Calculations on KCdAu₃(CN)₆ [#5] with DFT-r2SCAN yield a calculated density of 4.44 g cm⁻³, a formation energy ΔE_cp relative to the most competing phases of 268 meV per atom and a cohesive energy of the solid of 4.96 eV/atom.

With DFT-PBE, we obtain for EuNi2Ru2B4 [P42] a calculated density of 8.19 g cm⁻³, a formation energy ΔE_cp relative to the most competing phases of 0 meV per atom, a cohesive energy of the solid of 5.96 eV/atom and a Fermi-level density of states of 0.62 per eV per atom.

Calculations on Sc₄P [#57] with DFT-r2SCAN yield a calculated density of 3.17 g cm⁻³, a formation energy ΔE_cp relative to the most competing phases of 73 meV per atom, a cohesive energy of the solid of 4.54 eV/atom and a Fermi-level density of states of 0.73 per eV per atom.

Calculations on Li₄YbAs₂ [#166] with r²SCAN+rVV10 yield a calculated density of 4.81 g cm⁻³, a formation energy ΔE_cp relative to the most competing phases of 11 meV per atom, a cohesive energy of the solid of 3.09 eV/atom and a Fermi-level density of states of 0.45 per eV per atom.

Calculations on Cr3ReB2 [Pmc21] with DFT-r2SCAN yield a calculated density of 10.16 g cm⁻³, a formation energy ΔE_cp relative to the most competing phases of 30 meV per atom, a cohesive energy of the solid of 5.32 eV/atom and a Fermi-level density of states of 0.66 per eV per atom.

Calculations on CeRh₂Ag [#123] with DFT-PBE yield a calculated density of 10.47 g cm⁻³, a formation energy ΔE_cp relative to the most competing phases of 16 meV per atom, a cohesive energy of the solid of 5.10 eV/atom and a Fermi-level density of states of 0.72 per eV per atom.

With DFT-r2SCAN, we obtain for Zr₂CuAl₃ [#194] a calculated density of 5.36 g cm⁻³, a formation energy ΔE_cp relative to the most competing phases of -24 meV per atom, a cohesive energy of the solid of 4.91 eV/atom and a Fermi-level density of states of 0.48 per eV per atom.

With DFT-r2SCAN, we obtain for Cs₂Ba(O₂)₂ [#72] a calculated density of 4.99 g cm⁻³, a formation energy ΔE_cp relative to the most competing phases of 11 meV per atom and a cohesive energy of the solid of 3.65 eV/atom.

Calculations on PbLa₂NiO₆ [#14] with DFT-r2SCAN yield a calculated density of 7.84 g cm⁻³ and a cohesive energy of the solid of 5.65 eV/atom.

Calculations on K₂CuBi [#63] with DFT-r2SCAN yield a calculated density of 4.27 g cm⁻³, a formation energy ΔE_cp relative to the most competing phases of 71 meV per atom and a cohesive energy of the solid of 2.28 eV/atom.

With DFT-r2SCAN, we obtain for BaCa2 [I4/mmm] a calculated density of 2.39 g cm⁻³.

With r²SCAN+rVV10, we obtain for Hf₆Zr₂B₃Te₆ [#166] a calculated density of 9.59 g cm⁻³, a formation energy ΔE_cp relative to the most competing phases of 63 meV per atom, a cohesive energy of the solid of 5.95 eV/atom and a Fermi-level density of states of 0.56 per eV per atom.

With DFT-r2SCAN, we obtain for CsNaThF₆ [#9] a calculated density of 5.06 g cm⁻³ and a cohesive energy of the solid of 5.24 eV/atom.

Calculations on NaNi2SbO6 [R3] with DFT-PBE yield a calculated density of 5.49 g cm⁻³ and a cohesive energy of the solid of 4.27 eV/atom.

Calculations on Ag3NbO4 [P2/c] with DFT-r2SCAN yield a calculated density of 6.58 g cm⁻³ and a cohesive energy of the solid of 4.63 eV/atom.

Calculations on Pb2HgCl6 [P-6] with r²SCAN+rVV10 yield a calculated density of 6.23 g cm⁻³, a formation energy ΔE_cp relative to the most competing phases of 50 meV per atom and a cohesive energy of the solid of 2.85 eV/atom.

Calculations on LiCu3TiS4 [Fmm2] with r²SCAN+rVV10 yield a calculated density of 3.91 g cm⁻³, a formation energy ΔE_cp relative to the most competing phases of 27 meV per atom and a cohesive energy of the solid of 4.40 eV/atom.

With DFT-r2SCAN, we obtain for V₃AsTe₃ [#176] a calculated density of 5.95 g cm⁻³, a formation energy ΔE_cp relative to the most competing phases of 38 meV per atom and a cohesive energy of the solid of 3.95 eV/atom.

With DFT-r2SCAN, we obtain for Cr3ZrS6 [C2/m] a calculated density of 3.88 g cm⁻³, a formation energy ΔE_cp relative to the most competing phases of 76 meV per atom and a cohesive energy of the solid of 4.56 eV/atom.

With r²SCAN+rVV10, we obtain for MgSe₂ [#58] a calculated density of 4.40 g cm⁻³, a formation energy ΔE_cp relative to the most competing phases of 44 meV per atom and a cohesive energy of the solid of 3.37 eV/atom.

With r²SCAN+rVV10, we obtain for Tl2Ag2ZrTe4 [C222] a calculated density of 7.02 g cm⁻³, a formation energy ΔE_cp relative to the most competing phases of 50 meV per atom and a cohesive energy of the solid of 3.48 eV/atom.

Calculations on copper(II) hexafluorozirconate [#2] with DFT-r2SCAN yield a calculated density of 3.90 g cm⁻³, a formation energy ΔE_cp relative to the most competing phases of 44 meV per atom and a cohesive energy of the solid of 5.03 eV/atom.

With r²SCAN+rVV10, we obtain for CaAl2SbSe4 [P-3m1] a calculated density of 4.09 g cm⁻³, a formation energy ΔE_cp relative to the most competing phases of 98 meV per atom and a cohesive energy of the solid of 4.04 eV/atom.

With DFT-r2SCAN, we obtain for Nb₄AuCd [#65] a calculated density of 10.39 g cm⁻³, a cohesive energy of the solid of 5.12 eV/atom and a Fermi-level density of states of 0.60 per eV per atom.